With PBEsol, we obtain for GaCu₃ (Fm3̄m) a density of states within about 0.2 eV of the Fermi energy of 0.268 states/eV per atom and a mean carrier speed at the Fermi energy of 11.77 10⁵ m/s.

Calculations on Ga₃PtCo₂ (P4/mmm) (at the lattice parameters of Ru₂PtGa₃) with r2SCAN yield a density of states within about 0.2 eV of the Fermi energy of 0.398 states/eV per atom, a degree of spin polarisation around E_F of -2.38 % and a maximum local spin moment of 1.043 Bohr magnetons.

Calculations on CuAu5In2 (Pmm2) (-1% biaxial strain in the (010) plane) with r2SCAN yield a maximum first-shell bond length around indium of 3.057 Å and a (010) out-of-plane strain of 1.714 %.

As measured, BP (zincblende, F-43m) has an electron mass of 0.67 m_e (300 K). With TPSS, we obtain for BP (P4₂/mnm) a m_e* of 0.35 mₑ.